In-Ga-Zn oxide (amorphous, 2:1:2 metal atomic ratio), nearest metal to an H on metal at an O vacancy holding one H (charge -1; with two electrons trapped on metals) by r2SCAN meta-GGA (remark: such values missed their lab check; a learned potential made the glass; most sites may ionize in a larger cell; some sites include a lasting rearrangement of the glass; most sites are probably less stable than at charge +1) -> ⁷¹Ga QCC magnitude (C_Q), avg. of 7 sites where the metal is Ga 19.6 MHz, ⁷¹Ga nuclear quadrupole coupling constant C_Q (smallest absolute value, 7 sites with Ga in that position) 11.7 MHz, max abs(C_Q) of ⁷¹Ga for 7 sites with Ga as that atom 25.9 MHz, 1σ scatter in the magnitude of C_Q(⁷¹Ga) over 7 sites occupied by Ga 4.8 MHz, average absolute ⁷¹Ga C_Q of the 4 Ga sites with 3 O bonds and 1 H bonds 20.4 MHz, average absolute ⁷¹Ga C_Q of the 3 Ga sites with 4 O bonds and 1 H bonds 18.5 MHz
In-Ga-Zn oxide (amorphous, 3:1:2 metal atomic ratio), metal with a share of the trapped electrons at an O vacancy (charge 0) by r2SCAN meta-GGA (remark: such values missed their lab check; a learned potential made the glass; some sites include a lasting rearrangement of the glass) -> ⁷¹Ga QCC magnitude (C_Q), avg. of 6 sites where the metal is Ga 14.5 MHz, ⁷¹Ga nuclear quadrupole coupling constant C_Q (smallest absolute value, 6 sites with Ga in that position) 9.8 MHz, max abs(C_Q) of ⁷¹Ga for 6 sites with Ga as that atom 20.3 MHz, 1σ scatter in the magnitude of C_Q(⁷¹Ga) over 6 sites occupied by Ga 4.7 MHz
amorphous Ga2O3, metal with a share of the trapped electrons at an O vacancy holding one H (charge -1; with two electrons trapped on metals) by LAK on r2SCAN geometries (remark: such values missed their lab check; a learned potential made the glass; some sites aren't minima in HSE06; some sites include a lasting rearrangement of the glass) -> ⁷¹Ga QCC magnitude (C_Q), avg. of 52 sites where the metal is Ga 26.7 MHz, ⁷¹Ga nuclear quadrupole coupling constant C_Q (smallest absolute value, 52 sites with Ga in that position) 11.8 MHz, max abs(C_Q) of ⁷¹Ga for 52 sites with Ga as that atom 41.2 MHz, 1σ scatter in the magnitude of C_Q(⁷¹Ga) over 52 sites occupied by Ga 6.4 MHz, average absolute ⁷¹Ga C_Q of the 3 Ga sites with 2 O bonds and 1 H bonds 25.6 MHz, mean ⁷¹Ga NQCC magnitude C_Q, averaged over the 37 sites bonded to 3 O 27.0 MHz
In-Ga-Zn oxide (amorphous, 1:1:2 metal atomic ratio), metal atom (of those within 4 Å) whose 1s level changes most at an O vacancy (charge +2) by LAK on r2SCAN geometries (remark: such values missed their lab check; a learned potential made the glass; some sites aren't minima in HSE06; most sites include a lasting rearrangement of the glass) -> ⁷¹Ga QCC magnitude (C_Q), avg. of 6 sites where the metal is Ga 36.0 MHz, ⁷¹Ga nuclear quadrupole coupling constant C_Q (smallest absolute value, 6 sites with Ga in that position) 24.9 MHz, max abs(C_Q) of ⁷¹Ga for 6 sites with Ga as that atom 62.0 MHz, 1σ scatter in the magnitude of C_Q(⁷¹Ga) over 6 sites occupied by Ga 13.8 MHz